First-principles data

wurtzite ZnO [P63mc], Si on Zn's site next to Sn on Zn's site / HSE06 / binding energy E$_b$ (n-type limit, E$_F$ = E$_c$, energy released on pairing): 0.31 eV / binding energy E$_b$ (neutral defects, energy released on pairing): 0.31 eV
hexagonal Ti$_2$Ga [#194], neutral Ti monovacancy, 2a position, fractional coordinates 0, 0, 0, titanium-rich environment / r2SCAN / formation energy of the unrelaxed defect: 2.01 eV / ΔM$_{tot}$: -4.8 μ_B
monoclinic LiTiF$_5$ [#15], Mg at the Li position, at the chemical potential limit most favorable to the defect / r2SCAN with HSE06 band edges (remark: further charges may be stable) / defect formation energy E^f for a mid-gap Fermi level: -1.25 eV
rhombohedral Sr$_6$YRh(BO$_3$)$_6$ [#148], N at the O position, 18f position, fractional coordinates 0.04, 0.16, 0.39, synthesis conditions most favouring the defect / r2SCAN with HSE06 band edges / defect formation energy E^f for a mid-gap Fermi level: 3.30 eV
(101) orthorhombic YMnAlO$_5$ surface [#55], terminated by a half layer of O, with a half layer of Al, a half layer of Al, YO$_4$, a half layer of O and 2 Mn beneath, from the bulk band edges / r2SCAN+U / CBM depth below vacuum: 4.21 eV
(10$\bar{1}$1) trigonal Sr$_3$Mg$_2$Cu$_2$Sb$_4$ surface [#164], Cu-terminated, with Sb, Sr, Mg and Sb beneath / r2SCAN+rVV10 / outward relaxation of surface Cu atoms relative to the slab center: -0.57 Å
(100) tetragonal LaIr$_2$SnP surface [#129], LaIr$_2$SnP-terminated, with LaIr$_2$SnP beneath / r2SCAN / WF: 3.84 eV
AgIn(Se$_{1-x}$S$_x$)$_2$ (x = 0.625) [#122], random solid solution / r2SCAN+rVV10 / energy of mixing: 2.2 meV atom⁻¹ / regular-solution interaction parameter: 0.019 eV per shared site / volumetric mass density: 5.26 g cm⁻³ / relative excess volume V^E/V$_{Vegard}$: -0.3 %
orthorhombic Ra$_2$In$_2$O$_5$ [#46], In on the Ra site, at the chemical potential limit most favorable to the defect / r2SCAN with HSE06 band edges / defect formation energy at the valence band maximum (q = +1): -0.36 eV / defect formation energy at the valence band maximum (q = 0): 1.51 eV
(Sr$_x$Ca$_{1-x}$)$_2$CuO$_3$ (x = 0.9) [#71], random solid solution / HSE06 / computed band gap: 3.13 eV
PbFCl-type neodymium oxychloride, Nd monovacancy, at the chemical potential limit most favorable to the defect / r2SCAN with HSE06 band edges / defect formation energy E^f for a mid-gap Fermi level: 1.88 eV
monoclinic Co$_2$MnTe$_6$ [#12] / r2SCAN+rVV10 / monolayer total magnetic moment: 2.82 μB per formula unit / vertical distance between the top and bottom atoms of a layer: 3.20 Å / bulk layer spacing d: 6.12 Å / d$_{min}$ (interlayer, atom to atom): 3.80 Å
CuBSe2 [Pna21], Cr on Cu's site, in the growth that favours it most / r2SCAN with HSE06 band edges (remark: further charges may be stable) / defect formation energy at the valence band maximum (q = +2): 2.33 eV / defect formation energy at the valence band maximum (q = +1): 1.68 eV / defect formation energy at the valence band maximum (q = 0): 2.35 eV
CsBeAsO4 [Pna21], (110) surface, ending in half a plane of O over 2 Cs / r2SCAN / outward relaxation of surface O atoms relative to the slab center: -0.17 Å
Nb3Te4 [P63/m], dilute Al solute / r2SCAN+rVV10 (remark: it replaces Nb) / solution enthalpy at the solid solubility limit: 1.65 eV / solute misfit volume: 10.3 Å³ per solute atom
La4Zr3O12 [P1], interstitial Zr, in the growth that favours it most / r2SCAN with HSE06 band edges / defect formation energy at the valence band maximum (q = +4): -12.82 eV / defect formation energy at the valence band maximum (q = +3): -9.19 eV / defect formation energy at the valence band maximum (q = +2): -5.27 eV / defect formation energy at the valence band maximum (q = +1): -1.30 eV / defect formation energy at the valence band maximum (q = 0): 3.18 eV / defect formation energy at the valence band maximum (q = -1): 7.81 eV